Simulation summary

Within r2SCAN meta-GGA, the (0001) surface of VFe2Al3 (space group P-3m1) is found to have a surface energy σ of 1.73 J m⁻².

Within r2SCAN meta-GGA, the (100) surface of Ti9Sn4O26 (space group C2/m) is found to have a surface energy σ of 0.84 J m⁻².

Within r2SCAN meta-GGA, a (10-11) slab of WCu3SbTe3 (space group R3m) (remark: may be polar) is found to have a surface energy σ of 0.45 J m⁻².

A (01-12) slab of Cu2SrBaAs2 (space group P-3m1) was studied in r2SCAN meta-GGA, where its surface energy σ equals 0.73 J m⁻².

The (102) surface of SiO2 (space group P-4) was studied in DFT (PBEsol) (remark: may be polar), where its surface energy σ equals 1.16 J m⁻². Experiment gives SiO2 (amorphous) a mean surface energy of 0.27 J/m² (surface enthalpy).

The (01-18) surface of Zr (space group R-3m) was studied in r2SCAN+D4, where its surface energy σ equals 1.77 J m⁻². As measured, Zr (α (hcp), P63/mmc) has a mean surface energy of 1.9 J/m².

A (110) slab of Sn2HfO6 (space group Pnnm) was studied in r2SCAN meta-GGA, where its surface energy σ equals 1.62 J m⁻².

Within r2SCAN meta-GGA, the (100) surface of ZnSc8Ti9N18 (space group C2/m) is found to have a surface energy σ of 1.35 J m⁻².